First-principles data

Ca3 Li1 Mg3 S7 Se1 Y1 (R3m); r2SCAN with spin-orbit coupling; spin-orbit split-off energy ΔSO (r2SCAN): 0.149 eV; r2SCAN spin splitting at the valence band maximum: 0.000 meV; r²SCAN linear spin-splitting constant α_VBM: 0.04 eV Å; r2SCAN Rashba fraction of the VBM spin texture: 0.00 %; conduction-band-edge spin splitting calculated with r²SCAN: 0.000 meV
WO3 (Pnma); HSE06+D3; net magnetization: 0.00 μ_B/atom
Ni1 Pd1 Te1(001) surface (P4/nmm); learned potential, on a structure that it relaxed and DFT didn't; MLIP adsorption energy of OH at the MLIP-relaxed geometry, without DFT relaxation: 1.19 eV
I3 Li1 Lu2 (I4/mmm); DFT (r2SCAN); formation enthalpy: -1.02 eV/atom
Ba6 Bi3 K1 Sr1 Te3 (R3), neutral vacancy on the tellurium sublattice, Te-rich growth conditions; r2SCAN+rVV10; ΔEf: 4.58 eV
H5 Mo2 N8 O2 Re3 (Cm); r2SCAN+rVV10; signed distance to the hull of all other phases (positive above): -27 meV/atom; cohesive energy: 5.20 eV/atom
Ca1 Co3 O12 V4 (P1); r2SCAN+U; density: 5.11 g/cm^3; signed distance to the hull of all other phases (positive above): 57 meV/atom
Kurrol's salt (NaPO3) (P21/c); DFT (r2SCAN); formation enthalpy: -2.40 eV/atom; vs experiment: NaPO3 (phase not stated): formation enthalpy -288.6 kcal/mol (298 K)